Computed values

Formula & Space group & Theory & Result \\
\hline
C3HfZr2 & P-3m1, no. 164 & r2SCAN meta-GGA & quadrupole coupling size (Zr) 0.389 MHz; highest NQR line (Zr) 0.117 MHz \\
BaCsSbSe4 & P21/m, no. 11 & r²SCAN+rVV10 & quadrupole coupling size (Ba) 31.2 MHz; highest NQR line (Ba) 16.1 MHz; field gradient Vzz (Sb) 2.77 ×10²¹ V/m²; field gradient's asymmetry (Sb) 0.42; quadrupole coupling size (Sb) 36.4 MHz; highest NQR line (Sb) 10.6 MHz \\
B3CoV & Cmcm, no. 63 & r2SCAN meta-GGA & quadrupole coupling size (Co) 12.3 MHz; highest NQR line (Co) 2.59 MHz \\
F8Li2NaTi & P2/m, no. 10 & r2SCAN meta-GGA & quadrupole coupling size (Li) 0.056 MHz; highest NQR line (Li) 0.028 MHz; field gradient Vzz (Ti) -1.03 ×10²¹ V/m²; field gradient's asymmetry (Ti) 0.49; quadrupole coupling size (Ti) 6.14 MHz; highest NQR line (Ti) 1.28 MHz \\